Computed values

Hf7Nb in P-6m2, spin polarisation off
functional: r2SCAN
theoretical density: 12.81 g/cm^3
cohesive energy per atom: 6.36 eV per atom
total density of states (TDOS) at E_F: 0.968 per eV per atom